First-principles data

DFT (LDA) gives the (100) surface of Pt2Pd2Ni5 (C2/m) (10.4 Å film) an E_vac − E_F of 5.1 eV.
DFT-r2SCAN gives the Cl_Se defect (site 2 of 3) in Hf2Se3Te (Pm) (1/12 substitution) (remark: doubtful: it includes the strain energy of another functional's geometry) a ΔE_sub of -0.3 eV.
DFT-HSE06 gives the (10-11) surface plane of PdNi2Sn4 (R-3m) (d_slab = 10.6 Å) a theoretical energy gap of 0.0 eV.
optPBE-vdW gives BaSrZn2SiSn (P3m1) a density of states within about 0.2 eV of the Fermi energy of 0.277 states/eV per atom.
DFT-r2SCAN gives the (11-20) surface plane of ilmenite-type CaSnO3 (d_slab = 8.3 Å) an EA of 3.8 eV.
DFT-PBEsol predicts that the Sn_V defect in MgCo2V2O8 (C2/m) (1/4 substitution) has a density of states within about 0.4 eV of the Fermi energy of 0.482 states/eV per atom, an electron spin polarization in an energy window around E_F of -67.55 %, a net magnetic moment of the simulation cell (spin only) of 12.96 Bohr magnetons and a largest on-site spin moment of 2.598 Bohr magnetons.
DFT-HSE06 predicts that Au2CdSiSe4 (Pmn21) has a lattice parameter a of 8.072 Å, a lattice parameter b of 7.777 Å, a unit-cell parameter c of 6.789 Å, a mass per unit volume of 6.626 g/cm³, an average nearest-neighbor distance ⟨d_NN⟩ of 2.377 Å and an average distance between Cd and its 6 nearest neighbours of 2.840 Å.
optPBE-vdW gives the neutral O_i defect in La3InO3 (C2/m) (28-atom cell, chemical potentials of the pure elements) (remark: doubtful: it includes the strain energy of another functional's geometry) a formation enthalpy of -4.5 eV.
PBEsol+DMFT gives the (110) surface plane of MgMnAu2 (P4/mmm) (d_slab = 6.8 Å) a maximum dynamically screened moment of a d shell in the paramagnetic state of 3.882 Bohr magnetons and a largest instantaneous d-shell magnetic moment of 3.946 Bohr magnetons.
PET-OMat-S (machine-learned potential) predicts that Ti6Fe3CoZn2 (I4mm) has a K_0 of 140 GPa.
rev-vdW-DF2 gives the (110) surface plane of SrRhAuGa2 (P4/nmm) (d_slab = 6.5 Å) an E_vac − E_F of 3.8 eV.
DFT-r2SCAN gives the neutral Ru_Hf defect in HfRuRhIn (F-43m) (32-atom supercell) an average outward relaxation of the first-neighbor shell around the defect of -0.029 Å and a largest displacement magnitude among host-lattice atoms of 0.074 Å.
DFT (LDA) gives the (100) surface plane of GeSi3 (P-4m2) (9.7 Å slab, dangling bonds saturated with H) a theoretical energy gap of 1.0 eV.
TM predicts that the (001) surface plane of SrHN (Cmcm) (d_slab = 13.6 Å) has an ionization potential (IP) of 2.6 eV.
DFT-HSE06 predicts that the (110) surface of Sc2Zr2O7 (C2/m) (10.6 Å film) (remark: doubtful: the cells may differ in a second way, such as a distortion that only some of them made, so their differences needn't come from the stated change) has a theoretical energy gap of 5.6 eV.
DFT-PBEsol gives Mg8SiSn3 (Pm-3m) a wavenumber of the lowest-lying optical phonon at the Brillouin zone centre (negative if imaginary) of 74.82 cm-1.